Simulation summary

At the r2SCAN level, U4Tc7Ge6 in Im-3m, cubic shows a states at Fermi level with spin-orbit coupling of 0.66 per eV per atom.